DFT results

According to r2SCAN, Cu<sub>3</sub>AsSe<sub>2</sub>S<sub>2</sub> in C2 (at 300 kelvin) has a lattice thermal conductivity κ<sub>L</sub> in the a direction of 3.6 W/mK, a lattice contribution to the b-axis thermal conductivity of 3.6 W/mK and a lattice thermal conductivity κ<sub>l</sub> in the c direction of 3.8 W/mK.